First-principles data

Compound & Space group & Case & Functional & DOS near E_F (about ±0.4 eV) [states/eV per atom] \\
\hline
W3MoGeSi7 & Imm2 & - & r2SCAN & 0.108 \\
Ni₅CuGe₂ & Pbam & silicon substitutional on germanium (Si_Ge), 1 in 8 & r2SCAN+SOC & 0.489 \\